DFT results

zinc-blende SiGe, B_Si–O_i, an ordered alloy, charge -1, C1 but nearly Cs symmetry, atom: the defect's O, with 1 Si and 1 Ge as neighbours / DFT-r2SCAN (remark: the structure may be metastable in r2SCAN) / bond angle Si-O-Ge 147 degrees